Computed values

## HfVGe in I4/mmm, No. 139, (101) surface, terminated by a half-occupied layer of V, with Hf beneath
r²SCAN results
surface energy: 2.6 J/m²